Compound	Case	Theory	Remark	Result
near-interfacial V_O defect containing 2 added H atoms, a-HfO2 on a-InGaZnO4	within non-crystalline InGaZnO4, 2.4 Å from interface no. 1	TASK	one site in one model; a metastable level in HSE06; the glass itself may hold the carrier; includes a wider rearrangement of the stack; the same calculation in HSE06 missed its lab check	transition level above valence band of amorphous InGaZnO4 (+1/0) 2.40 eV
oxygen-vacancy–nitrogen complex near the interface of an amorphous SiO2 film on amorphous InGaZnO4	within non-crystalline InGaZnO4, 6.4 Å from interface no. 1	TASK	one site in one model; a metastable level in HSE06; the glass itself may hold the carrier; the same calculation in HSE06 missed its lab check	transition level above valence band of amorphous InGaZnO4 (0/-1) 0.88 eV
oxygen-vacancy–hydrogen complex near the interface of an amorphous Al2O3 film on amorphous InGaZnO4	within non-crystalline Al2O3, 5.1 Å from interface no. 1	TASK	one site in one model; the passivant doesn't stay bonded at the defect; the same calculation in HSE06 missed its lab check	transition level above valence band of amorphous InGaZnO4 (+3/+1) 1.91 eV